First-principles data

MACE-MPA-0 (machine-learned potential) run on In2Zn2CdO6 in R3m, no. 160 (remark: without LO-TO splitting) finished: top optical phonon = 624 cm-1
WC run on L12 GaPt3 (remark: without LO-TO splitting) finished: top optical phonon = 191 cm-1